Computed values

NaCd2InS4 [I-42m] by PET-OMAD-S (machine-learned potential) => lowest zone-centre optic mode frequency (negative when imaginary) 61.26 1/cm
Sr3Au2Al7 [R-3m] by PET-OMat-S (machine-learned potential) => lowest zone-centre optic mode frequency (negative when imaginary) 62.65 1/cm
Al2B2P3Sb [R3m] by PBEsol => lowest zone-centre optic mode frequency (negative when imaginary) 74.77 1/cm
CoNi3Cu2 [P-3m1] by PET-OMat-S (machine-learned potential) => lowest zone-centre optic mode frequency (negative when imaginary) 111.2 1/cm
LaCoC [P2_1/c] by PBEsol => lowest zone-centre optic mode frequency (negative when imaginary) 73.27 1/cm
Cu2TeSe3 [Cc] by PBEsol => lowest zone-centre optic mode frequency (negative when imaginary) 35.08 1/cm
RuPt2Al4 [R-3m] by PET-MAD-S 1.6 (machine-learned potential) => lowest zone-centre optic mode frequency (negative when imaginary) 96.33 1/cm
BaLaZn2Si2 [P-3m1] by MACE-MPA-0 (machine-learned potential) => lowest zone-centre optic mode frequency (negative when imaginary) 71.31 1/cm
BaLa2SnO6 [P2_1/c] by SevenNet-0 (machine-learned potential) => lowest zone-centre optic mode frequency (negative when imaginary) 17.13 1/cm
Ni5Cu6 [C2/m] by EAM (force field) => lowest zone-centre optic mode frequency (negative when imaginary) 121.0 1/cm
SrLa5In4 [P4/mmm] by PBEsol => lowest zone-centre optic mode frequency (negative when imaginary) 29.72 1/cm
Ga2Al2NP3 [Cm] by PBEsol => lowest zone-centre optic mode frequency (negative when imaginary) 86.08 1/cm